First-principles data

With r2SCAN+rVV10, we obtain for P21/m ZrTe3(10-1) on P63mc MoN(10-11), fit 3 a work of separation of 1.70 J/m², a shortest distance across of 2.69 Å and a contact potential of 0.778 eV.

With r2SCAN+rVV10, we obtain for a Fm-3m Al(100)/Fm-3m K₂Pt(111) junction a shortest distance across of 3.45 Å and an interface dipole of 1.58 eV.

Calculations on Sc6SeO12 (R-3) with DD-RSH-CAM with spin-orbit coupling yield a calculated band gap of 5.81 eV.

With r2SCAN+rVV10, we obtain for a F-43m GaP(110)/Fd-3m La₂Hf₂O₇(110) junction a work of separation of 0.896 J/m², a shortest distance across of 1.91 Å and an interface dipole of 1.67 eV.

Calculations on aluminate sodalite Cd₄Al₆O₁₂Te with an optimally tuned hybrid with spin-orbit coupling yield a calculated band gap of 5.13 eV.

With r2SCAN+rVV10 with HSE06 band edges, we obtain for Au(111) bonded to polar orthorhombic hafnia-type ZrO₂(210) an electron barrier of 2.80 eV. As measured, Au on ZrO2 has a Schottky barrier for electrons of 3.5 eV (ALD film on (100) Si, internal photoemission).

Calculations on an Im-3m Ta(110)/Fm-3m MgO(100) junction, coincidence cell 2 with r2SCAN+rVV10 (remark: this method failed a lab check: work of separation) yield a work of separation of 0.867 J/m².

With r2SCAN+rVV10, we obtain for I4/mcm W2B(211) on Pm-3m Ti3AlN(100) a work of separation of 4.22 J/m², a shortest distance across of 2.22 Å and a contact potential of 0.735 eV.